Computed values

Cu₉In₂Ge (P4/mmm); r²SCAN+SOC; density of states within about 0.4 eV of the Fermi level 0.276 states/eV per atom
HfMoVS₆ (P312); r²SCAN+D3(BJ); net moment 0.33 μB/atom